Zr-Ni-Ga compound ZrNi2Ga, (110) slab, t ≈ 8 Å, outermost Ga atoms replaced with Ge
functional: r2SCAN
work function φ: 3.7 eV

V5Ru2Fe (I4/mmm), (100) surface, 4.1 Å film
functional: HSE06
work function φ: 4.5 eV

Ti-Nb-Zn compound Ti2NbZn (I4/mmm), (100)-oriented surface, 7.9 Å thin film
functional: HSE06
work function φ: 4.1 eV

Ba-Ca-Pd compound BaCa3Pd, (10-10) slab, about 14 Å thick, orientation given in the ordered crystal's axes, with strontium in place of the outermost barium
functional: HISS
work function φ: 2.8 eV

Nb-Rh compound NbRh3 (Pm-3m), (111)-oriented surface, 4.4 Å thin film
functional: r2SCAN+SOC
work function φ: 4.8 eV

La-Cu-Zn compound LaCu2Zn4 (I4/mmm), (101)-oriented surface, 12.1 Å thin film
functional: PBEsol
work function φ: 4.5 eV

Nb-Ru compound Nb8Ru (I4/mmm), (101)-oriented surface, 12.3 Å thin film
functional: r2SCAN
work function φ: 3.6 eV

Ba3Sr2Pt (Immm), (010) surface, 12.3 Å film
functional: PBEsol
work function φ: 2.5 eV

calcium palladium gallium germanide (Ca3PdGa3Ge2) (P-62m), (10-10)-oriented surface, 17.9 Å thin film
functional: HSE06
work function φ: 3.1 eV

Ti-Bi compound Ti2Bi (I4/mmm), (100)-oriented surface, 8.1 Å thin film
functional: BEEF-vdW
remark: doubtful: the cells may differ in a second way, such as a distortion that only some of them made, so their differences needn't come from the stated change
work function φ: 4.2 eV

(11-20) Zr2Ti2C3N surface (R-3m), 7.9 Å thin film
functional: LDA
work function φ: 3.5 eV

(100) Sn5Se5S surface (C2/m), 18.3 Å thin film
functional: HSE12s
work function φ: 5.3 eV

Ti-Hg compound TiHg, (101) slab, t ≈ 14 Å, outermost Hg atoms replaced with Ag
functional: HSE12
remark: doubtful
work function φ: 4.0 eV

Ti-V-W compound Ti2V4W3 (P-3m1), (0001)-oriented surface, 8.0 Å thin film
functional: r2SCAN+D3(BJ)
work function φ: 4.2 eV

Zr-Ir-Al compound ZrIr6Al5 (Cmmm), (010)-oriented surface, 18.8 Å thin film
functional: LDA
work function φ: 5.1 eV

MgScIr2Ga2 (P-3m1), (11-20) surface, 6.5 Å film
functional: HSE06
work function φ: 4.4 eV

Y2Al3Si2 (C2/m), (100) surface, 14.9 Å film
functional: r2SCAN
work function φ: 3.7 eV

W2Se3Te (Pm), sheet, 2 layers
functional: r2SCAN+D3(BJ)
remark: doubtful
work function φ: 5.2 eV

(110) delta-PtBi2 surface, 8.6 Å thin film
functional: LDA
work function φ: 4.5 eV

La-Pd-Ag compound La4PdAg3 (P4/mmm), (110)-oriented surface, 13.2 Å thin film
functional: r2SCAN+rVV10
work function φ: 2.9 eV

Pt-Cu-Ga compound Pt2CuGa (I4/mmm), (100)-oriented surface, 6.0 Å thin film
functional: PBEsol
work function φ: 5.0 eV

(001) Y4Ge2N surface (I4/mmm), 15.1 Å thin film
functional: PBEsol
work function φ: 2.9 eV

V6Mo2Mn (C2/m), (010) surface, 6.4 Å film
functional: r2SCAN
work function φ: 4.9 eV

titanium hafnium tantalum selenide (TiHfTaSe6) (Cm), two-dimensional structure, N = 2 layers
functional: LDA
work function φ: 5.3 eV

Ir2Al8Ge (C2/m), (010) surface, 7.1 Å film
functional: PBEsol
work function φ: 4.4 eV

ZrTi3Se8, neutral Ti vacancy in a sheet, 36-atom cell
functional: r2SCAN
work function φ: 6.0 eV

calcium cobalt silicide (CaCo2Si2), (100) slab, t ≈ 10 Å, outermost Co atoms replaced with Ni
functional: HSE06
work function φ: 3.9 eV

yttrium cobalt silicide (YCo2Si2) (I4/mmm), (100)-oriented surface, 11.5 Å thin film
functional: SCAN+rVV10
work function φ: 4.3 eV

hafnium boride (HfB) (Cmcm), (100)-oriented surface, 10.5 Å thin film
functional: PBEsol
work function φ: 3.8 eV

Ni2CuIn2 (P3m1), (11-20) surface, 8.4 Å film
functional: PBEsol
work function φ: 4.5 eV

Y6BS5 (C2/m), (010) surface, 11.6 Å film
functional: PBEsol
work function φ: 2.7 eV

Pt-Pd compound Pt2Pd5 (C2/m), (001)-oriented surface, 18.2 Å thin film
functional: HSE12s
work function φ: 4.8 eV